{"formula": "(-111)-oriented monoclinic HfO2 after surface hydroxylation (2.3 × 10¹⁴ terminal and 2.3 × 10¹⁴ bridging OH groups/cm²)", "case": "surface Hf atom (bonded to 6 O, and to O of the adsorbate; 1.7 Å below the adsorbate-free surface's top heavy atom) beside the adsorbed product of the step O-HfCl3* + H2O → O-HfCl2(OH)* + HCl (earlier: HfCl4 binds at O-H and loses Cl as HCl), coverage 0.76 per nm²", "xc": "r2SCAN on r2SCAN+rVV10 geometries", "remark": "the product may have lower forms", "initial-state Bader charge of Hf (no core hole) [e]": 2.64, "Bader charge on Hf in the core-hole state, including the charge of the hole [e]": 2.78}